Computed values

KAsCO (R3m) by LDA -> heat of formation -0.48 eV atom⁻¹
Ta₂HfC₂Si (P3m1) by PBE -> heat of formation -0.60 eV atom⁻¹
Cd₂Ge₂N₃I₃ (R3) by PBEsol -> heat of formation 0.11 eV atom⁻¹
ordered Na₀.₅Li₀.₅Ta₀.₅Nb₀.₅O₃ (R3) by LDA -> heat of formation -2.90 eV atom⁻¹